Within B3LYP-D4/C-PCM, the first transition state in the aqueous oxidation of the Si-H bond of Si(SiH3)2F-H (a cluster model of silicon) by H2O2 with HCl (3 further explicit waters, etchant at 1 mol/L, its parts already together, multistep oxidation; at this point: Si-O forms and H transfer) is found to have an interatomic distance r(Si-H) for the bond to the departing group of 1.487 angstrom, a magnitude of the imaginary wavenumber of 370 1/cm, a forming Si–O bond distance of 2.058 angstrom and an angle between the forming bond and the leaving-group bond of 79 degrees. the reaction WCl6(g) + 6 SiH(CH3)3(g) → W(s) + 6 SiCl(CH3)3(g) + 3 H2(g) was studied in rev-vdW-DF2 (remark: this method missed its lab check, putting depositions too far uphill), where its electronic energy change of the reaction, ΔE equals -4.89 eV, its Δ_rG at 200 °C, p_i = 1 bar for every gas equals -6.05 eV, its Δ_rG at 300 °C, p_i = 1 bar for every gas equals -6.27 eV and its Δ_rG at 400 °C, p_i = 1 bar for every gas equals -6.50 eV. Within r2SCAN molecular dynamics, the recoil ejection of F from the surface of bare a-HfO2 modified by 2:1 F-for-O replacement (0.8/nm²) (individual trajectory of fluorine recoiling perpendicularly outward from 0.57 Å below the slab's highest atom, initial kinetic energy 9.467 eV, 2 F–Hf bonds to the surface, 0 K, 1.19 nm² cell) (remark: the fragment may still share charge with the slab where its flight was stopped; a learned potential made the glass) is found to have a restoring force on F at 5.58 fs of 2.57 eV/Å, a restoring force on F at 11.57 fs of 2.93 eV/Å, a restoring force on F at 17.05 fs of 2.63 eV/Å, a restoring force on F at 24.31 fs of 2.12 eV/Å, a restoring force on F at 32.37 fs of 1.61 eV/Å and a restoring force on F at 41.22 fs of 1.13 eV/Å. Within DFT-HSE06, interstitial Ti in zircon-type hafnium(IV) silicate (Δμ_i = 0 for all elements, relative to the elemental phases) (remark: a lower state may be missing; a hybrid suits this metal reservoir poorly; not checked against measurements) is found to have an energy of formation for net charge -1 with the electron chemical potential at the VBM of 10.53 eV and an energy of formation for net charge -2 with the electron chemical potential at the VBM of 16.37 eV. Within HSE06-D3(BJ)//r2SCAN+rVV10, the reaction O-H* + Si(OMe)4 + NH3 → O-Si(OMe)3* + MeOH + NH3 (first ligand exchange) on α-cristobalite SiO2(101) surface with 4.9 single silanol groups/nm² (1.63 nm² surface cell) (remark: not checked against measurements) is found to have an E_ads of both molecules co-adsorbed before reaction, negative when bound of -1.78 eV, a ΔE from infinitely separated reactants to infinitely separated products of -0.69 eV, an E(separated products) − E(separated reactants) at the best site found of -0.98 eV, a reaction energy ΔE_r before product desorption, referenced to the separated reactants of -1.78 eV and a desorption energy of both gaseous products of 1.09 eV. Ir(CH2CHCH2)(CO)3* dissociation into Ir(CH2CHCH2)(CO)2* and CO* on Ir(211) with 7.7 preadsorbed NH per nm² (1.82 nm² surface supercell) was studied in harmonic transition-state theory on rev-vdW-DF2 (remark: this method missed its lab check on clean surfaces' barriers; may be too fast, as any rise to the separated fragments isn't counted), where its decadic logarithm of the reactive sticking coefficient at 300 °C in the absence of blocking by the layer equals 0.0. Within HSE06 on r2SCAN geometries, an O atom (bonded to 3 Ga; to 3 Ga and 1 Zn without the defect; 3.49 Å from the defect) at an O vacancy (charge 0; the missing O was bonded to 3 Ga; nearest metals Ga at 1.6 Å, Ga at 1.7 Å, Zn at 3.4 Å, Zn at 3.4 Å and Ga at 3.5 Å) in gallium zinc oxide (amorphous, 2 Ga per 1 Zn) (remark: such values missed their lab check; a learned potential made the glass; includes a lasting rearrangement of the glass) is found to have a ¹⁷O quadrupole coupling constant (C_Q) of 4.92 MHz. Within ωB97M-V//ωB97X-D3(BJ), the gas-phase dissociation B(NH2)(NHtBu)2⁺ → B(NHtBu)2 + NH2⁺ (remark: not checked against measurements) is found to have a dissociation energy D_0 of 8.65 eV. diffusion of the pair of substitutional Mn and a vacancy on Al sites along the Σ5 (310)[001] symmetric tilt grain boundary in L12 Al3Sc was studied in RPBE (remark: not checked against measurements), where its energy change on moving the defect from bulk Al3Sc to the boundary (negative if energetically favourable) equals -2.04 eV. The Sb-Pt pair (Sb_Si–Pt_Si) in c-elemental silicon (charge 0, spin 1/2, about Cs symmetry, nucleus: Si with 1 Pt at 2.30 Å and 3 Si at 2.32 to 2.41 Å, 2.3 Å from the atom with the most spin, mean of 2 alike) was studied in DD-PBE0 on HSE06 geometries (remark: rough, as it's sensitive to the k-mesh; the isotropic part lacks core polarization), where its isotropic part of the ²⁹Si hyperfine tensor equals -11.1 MHz and its ²⁹Si dipolar hyperfine coupling T (A∥ = a_iso + 2T) equals -4.35 MHz. P on Ga's site in zinc-blende GaP [F-43m] (charge -1, spin 1/2, about C3v symmetry, nucleus: Ga with 4 P at 2.35 to 2.36 Å, 6.93 Å from the atom with the most spin, mean of 3 alike) was studied in PBEsol on HSE06 geometries, where its N↑ − N↓ in the atom's Voronoi cell equals 0.005 electrons. the aqueous equilibrium [As(C2H4NO2)(OH)5]⁻ ⇌ [AsO3(C2H4NO2)]²⁻ + 2 H2O + H⁺ (ligand, in any protonation state: glycinate) was studied in LC-ωPBE-D3(BJ)/SMD//B3LYP-D4 with no outer waters and a literature proton hydration energy (remark: the same calculation in ωB97M-V/SMD missed its lab check; the method's mean absolute error on like measurements is 4.1 log units), where its acid dissociation exponent at 25 °C equals 9.7. the reaction Al(CH3)3* → Al(CH3)2* + CH3* on Al-terminated θ-CuAl2(001) precovered with 2.2 Me-amd per nm² (1.83 nm² cell, Me-amd: N,N'-dimethylacetamidinate) was studied in rev-vdW-DF2 (remark: the layer has a lower arrangement that the search missed), where its aluminum-carbon distance in the activated complex (bond being broken) equals 2.72 angstrom, its absolute value of the transition-state imaginary frequency, frozen slab equals 91 1/cm, its transition-state net Bader charge of the adsorbate equals -0.77 e and its zero-point energy correction to the forward activation energy equals 0.03 eV. The reaction SiH2Cl* + H* → SiH2* + HCl(g) (elimination from an adsorbed fragment; the group's Cl leaves with the other site's H) at the two atoms of one dimer (Ge-SiH2Cl and Ge-H) on otherwise H-terminated Ge(001)-(2×1) (surface cell area 2.56 nm²) was studied in RPBE//r2SCAN+rVV10 (remark: not checked against measurements; the path's product lies well above the lowest), where its net reaction energy to the desorbed, separated products equals 2.25 eV, its ΔE_rxn (adsorbed products, before desorption) equals 2.27 eV and its desorption energy E_des (gaseous product) equals -0.03 eV. Within HSE06 on r2SCAN geometries, an O atom (bonded to 3 In and 1 Ga; 2.87 Å from the defect) at an O vacancy holding one H (charge +1; as H on metal; the missing O was bonded to 1 In and 2 Ga; nearest metals Ga at 1.6 Å, In at 2.2 Å, Ga at 2.8 Å, In at 3.4 Å and Ga at 3.6 Å) in indium gallium oxide (amorphous, 1 In per 1 Ga) (remark: such values missed their lab check; a learned potential made the glass; includes a lasting rearrangement of the glass) is found to have a ¹⁷O quadrupole coupling constant (C_Q) of -3.07 MHz. An O atom (neighbours Zn at 1.92 Å (which has 4 O), In at 2.07 Å (6 O), In at 2.09 Å (5 O)) in indium zinc oxide (amorphous, 2 In per 1 Zn) (undefected host, quenched structure no. 4, broadening width 1 eV, energies corrected to reproduce the experimental peak in ZnO) was studied in r2SCAN with a full core hole (remark: not checked against measurements; a learned potential made the glass), where its O K-edge XAS peak cross-section (1st of 3 peaks) equals 0.77 Mb, its O K-edge XAS intensity at the top of peak 2 of 3 (as a cross section) equals 0.96 Mb and its O K-edge XAS peak height (absolute cross section, 3rd of 3 peaks) equals 0.39 Mb. Within HSE06 ΔSCF on r2SCAN+rVV10 geometries, a surface N atom (bonded to 2 H and Si, and to Co of the adsorbate; donating an H bond to N; level with the adsorbate-free surface's top heavy atom) beside the adsorbed product of the step Co(CO)3(NO) → Co(CO)2(NO)* + CO on NH2/NH-terminated β-Si3N4(0001) with 6.0 NH2 nm⁻² and 6.0 NH nm⁻² (0.67 nm⁻² coverage) (remark: its lab check passed, but had no case like this; the product may have lower forms) is found to have a N 1s core-level binding energy (CLBE, from the surface's pre-adsorption vacuum level, aligned to one measured peak) of 402.57 eV and a ΔBE(N 1s) vs. the substrate peak of 2.13 eV. Within DFT-PBEsol, a freestanding 1.84-nm-thick (110)-oriented thin film of nickel [#225] (15 atomic layers thick, [1-10] transport at 300 K, states projected onto atom-centered spheres) is found to have a G_layer/G_total (ballistic, layer 7 from the top) of 6.8 % and a G_layer/G_total (ballistic, layer 8 from the top) of 6.7 %. Within rev-vdW-DF2, S at the coincidence interface of Cu(111) with two sheets of 2H-MoS2 (Γ = 1/1.04 atoms/nm², 19:12 interface supercell, twisted by 6.6°, MoS2 lattice strained -0.2% and -0.2%) (remark: the same calculation in r2SCAN missed its lab check; an idealized interface, with no sites tried inside the MoS2; includes a transfer of charge that parted faces wouldn't have) is found to have a Rice-Wang change in cleavage work per impurity atom (negative when embrittling), impurity left on the MoS2 side of the cleaved interface of 1.44 eV. The N-Mg pair (N_O–Mg_Sc) in bixbyite scandium sesquioxide (C1-symmetric defect with net charge +3) was studied in RPBE at r2SCAN's lattice, where its mean N–O distance (defect N to 2 O neighbours) equals 1.374 angstrom and its mean Mg–O distance (defect Mg to 3 O neighbours) equals 2.005 angstrom. Within r2SCAN+rVV10, the reaction O-AlMe(OiPr)* + H2O → O-Al(OH)(OiPr)* + CH4 (co-reactant's ligand exchange; following O-H* + AlMe2(OiPr) → O-AlMe(OiPr)* + CH4; the grafted Al is bonded to one O and one OH of the surface) on hydroxylated hexagonal La2O3(0001), with 10.0 OH per nm² (1.20 nm² cell) is found to have a zero-point vibrational energy (ZPVE) correction to the barrier height, measured from the adsorbed state of -0.08 eV, a ZPE(TS) − ZPE(separated reactants) of 0.02 eV, a ZPE contribution to the adsorption energy of the precursor state before reaction of 0.10 eV and a zero-point correction to ΔE_rxn, from the separated reactants to the separated products of 0.05 eV. Within r2SCAN with half a core hole, an O atom (neighbours Zn at 1.90 Å (which has 4 O), Zn at 1.95 Å (4 O), Zn at 1.97 Å (4 O), Zn at 2.05 Å (4 O)) in indium zinc oxide (amorphous, 1 In per 3 Zn) (undefected host, quenched structure no. 7, broadening width 1 eV, energies corrected to reproduce the experimental peak in ZnO) (remark: not checked against measurements; a learned potential made the glass) is found to have an O K-edge XAS peak cross-section (1st of 3 peaks) of 1.09 Mb, an O K-edge XAS intensity at the top of peak 2 of 3 (as a cross section) of 1.03 Mb and an O K-edge XAS peak height (absolute cross section, 3rd of 3 peaks) of 0.73 Mb. Within DFT-r2SCAN, an O atom (bonded to 3 In and 1 Zn; 3.87 Å from the defect) at an O vacancy (charge 0; the missing O was bonded to 4 In; nearest metals In at 1.9 Å, In at 2.3 Å, In at 2.6 Å, In at 2.6 Å and In at 2.8 Å) in amorphous In-Ga-Zn oxide (In:Ga:Zn = 3:1:1) (remark: such values missed their lab check; a learned potential made the glass; it may ionize in a larger cell) is found to have a ¹⁷O quadrupole coupling constant (C_Q) of 3.60 MHz and a quadrupolar asymmetry parameter η_Q of 0.60. Within DFT-r2SCAN, an O atom (bonded to 2 Ga and 1 Zn; 3.44 Å from the defect) at interstitial H (charge -1; as H on metal; nearest metals Zn at 1.6 Å, Zn at 1.9 Å, Ga at 2.5 Å, Zn at 2.6 Å and Ga at 3.0 Å) in amorphous indium gallium zinc oxide with an atomic ratio of In:Ga:Zn = 1:1:2 (remark: such values missed their lab check; a learned potential made the glass; usually not the lowest form at this charge) is found to have a ¹⁷O quadrupole coupling constant (C_Q) of 5.76 MHz and a quadrupolar asymmetry parameter η_Q of 0.28. Vanadium at the Si position neighboring Mg at the Si position in 4H-carborundum (4H polytype, charge -2, C1 symmetry, local vibrational mode: the highest of 4, mostly of atoms other than the defect's Mg, in a phonon gap) was studied in DFT-r2SCAN, where its fraction of the mode's kinetic energy on a C atom 2.09 Å from the defect's Mg atom equals 0.33, its fraction of the mode's kinetic energy on a C atom 2.08 Å from the defect's Mg atom equals 0.19 and its fractional contribution of the defect's magnesium atom to the kinetic energy of the mode equals 0.03. An O atom (neighbours Ga at 1.82 Å (which has 4 O), Ga at 1.89 Å (5 O), Zn at 2.01 Å (5 O)) in amorphous InGaZnO4 of low density (5.53 g/cm³) (defect-free, quenched sample 6, 1 eV broadening, energy scale calibrated to ZnO's measured peak) was studied in r2SCAN with half a core hole (remark: not checked against measurements; a learned potential made the glass), where its O K-edge XAS peak cross-section (1st of 2 peaks) equals 1.20 Mb and its O K-edge XAS intensity at the top of peak 2 of 2 (as a cross section) equals 0.50 Mb. an O-vacancy defect close to the Al2O3-on-InAs(001) interface (InAs termination: In) (1.1 Å into the amorphous Al2O3 from interface 2, the lower cation-terminated (001) face of InAs against Al2O3, at a site bonded to 2 Al + 1 In) was studied in TASK (remark: one site in one model; a metastable level in HSE06; not converged with the cell's size; the same calculation in HSE06 missed its lab check), where its +1/0 CTL relative to the InAs VBM equals 0.42 eV. Within RPBE ΔSCF on r2SCAN+rVV10 geometries, a surface N atom (bonded to H and 3 Ti, and to Zr of the adsorbate; 0.1 Å above the adsorbate-free surface's top heavy atom; one of 2 alike) beside the adsorbed product of the step N-H* + ZrCl4 → N-ZrCl3* + HCl on NH-terminated TiN(111) (1 ML of NH on the sites of the next N layer) (1.08 nm⁻² coverage) (remark: its lab check passed, but had no case like this; an idealized termination; the product may have lower forms) is found to have a N 1s BE (vs. E_F, one-point calibration to experiment) of 396.97 eV and a ΔBE(N 1s) vs. the substrate peak of -0.25 eV. Within optB86b-vdW on r2SCAN geometries, vacancy-assisted Nb migration in Mo3Al [#223] (Mo-site substitutional–vacancy pair, vacancy also on the Mo site) (remark: the same calculation in r2SCAN missed its lab check; an upper bound) is found to have an E_a for diffusion at constant c_v of 3.31 eV. The Li-F pair (Li_Ga–F_O) in β-gallium sesquioxide (charge 0, spin 1/2, on the Ga site with 4 O at a mean 1.84 Å and the O site with 3 Ga at a mean 1.91 Å, about C1 symmetry, nucleus: Li with 3 O at 1.82 to 1.95 Å and 1 F at 1.93 Å, part of the defect, 1.95 Å from the atom with the most spin) was studied in PBEsol on HSE06 geometries, where its ⁷Li Fermi contact coupling A_iso equals -2.07 MHz, its axial component b of the ⁷Li hyperfine tensor (A∥ = A_iso + 2b) equals 2.00 MHz, its nuclear quadrupole coupling constant of lithium-7 equals 0.15 MHz and its N↑ − N↓ in the atom's Voronoi cell equals -0.002 electrons. Vanadium (V, which isn't a vacancy) on B's site in BN [F-43m] (net spin 1 μB at charge +1 and 2 μB at charge 0) was studied in DFT-HSE06 (remark: from an extrapolated curve; such barriers missed their lab check, and real ones can be far lower), where its classical h⁺ capture barrier (CCD curve crossing, q_initial = 0) equals 1.12 eV. gaseous IrCp(thf) (name: (cyclopentadienyl)(tetrahydrofuran)iridium) was studied in binary-encounter-Bethe (BEB) theory on G0W0 levels//ωB97X-D3(BJ) (remark: not checked against measurements; a ground state's spin is unsure), where its electron-impact total ionization cross section (TICS) at 50 eV equals 35.2 Å², its electron-impact total ionization cross section (TICS) at 70 eV equals 36.4 Å², its electron-impact total ionization cross section (TICS) at 100 eV equals 34.9 Å², its electron-impact total ionization cross section (TICS) at 200 eV equals 27.4 Å², its electron-impact total ionization cross section (TICS) at 500 eV equals 15.9 Å² and its electron-impact total ionization cross section (TICS) at 1000 eV equals 9.63 Å².